- ScAlTaNbO8 in P2: rSCAN (remark: doubtful: it includes the strain energy of another functional's geometry) ΔH_mix relative to Sc2TaNbO8 (P2) and Al2TaNbO8 (P2) 22.69 meV atom⁻¹